When Ir at an interstitial site in alpha-quartz silicon(IV) oxide (charge -1) is calculated with DFT (r2SCAN), the ⟨q_Bader⟩ over 2 O atoms at 3.1 Å from the defect centre is -1.62 e, the ⟨q_Bader⟩ over 2 Si atoms at 3.1 Å from the defect centre is 3.23 e, the q_Bader(O) for one atom 3.2 Å from the defect center is -1.62 e, the ⟨q_Bader⟩ over 3 O atoms at 3.3 Å from the defect centre is -1.61 e and the ⟨q_Bader⟩ over 2 O atoms at 3.7 Å from the defect centre is -1.61 e. We ran DFT (r2SCAN) on a Se-on-O substitution in monoclinic hafnium(IV) oxide (charge 0, on the O site with 3 Hf at 2.04 to 2.14 Å, atom: O with 3 Hf at 2.03 to 2.29 Å, 2.8 Å from the defect) and found that its ground-state q_Bader(O) is -1.30 e and its defect-induced change in the Bader charge on oxygen is -0.01 e. We ran r2SCAN on r2SCAN+rVV10 geometries on a surface O atom (bonded to 2 Al, and to B of the adsorbate; 0.5 Å above the adsorbate-free surface's top heavy atom; one of 2 alike) beside reacted BCl3 (split into BCl2 (on Al and O) and Cl (on Al)) on bare α-Al2O3(0001) (coverage 0.73 per nm²) (remark: other products may be lower) and found that its Bader atomic charge q(O) in the electronic ground state is -1.64 e, its final-state partial charge on O from Bader analysis, including the charge of the core hole is -0.95 e and its highest minus lowest initial-state O 1s core-level shift (CLS) among like atoms is 0.30 eV. We ran r2SCAN on r2SCAN+rVV10 geometries on a surface O atom (bonded to H and In, and to Al of the adsorbate; 0.3 Å above the adsorbate-free surface's top heavy atom) beside the adsorbed product of the step O-AlMe2* + H2O → O-AlMe(OH)* + CH4 (earlier: AlMe3 monomer binds at O-H and loses Me as CH4) on amorphous InGaZnO4 surface at a coverage of 6.9 OH per nm² (coverage 0.86 per nm²) (remark: one small patch, and a learned potential made the glass; the surface is metastable, as it has a lower form; the product may have lower forms) and found that its Bader atomic charge q(O) in the electronic ground state is -1.40 e and its final-state partial charge on O from Bader analysis, including the charge of the core hole is -0.82 e.